Calculated properties

| formula | symmetry | theory | remark | energy of mixing from Ba2SiO4 and Ba2GeO4 in the Pnma structure [meV/atom] |
|---|---|---|---|---|
| Ba4SiGeO8 | Pmn21 | DFT-r2SCAN | doubtful: the cell and its end members may not have kept one structure | 3.116 |
| Ba8SiGe3O16 | Pm | r2SCAN+rVV10 | - | 1.859 |